Within PBEsol+D3(BJ), a sheet of Ga4Te3Se (remark: doubtful: it includes the strain energy of another functional's geometry) is found to have a mixing energy relative to isostructural GaTe and GaSe sheets of 13.10 meV/atom.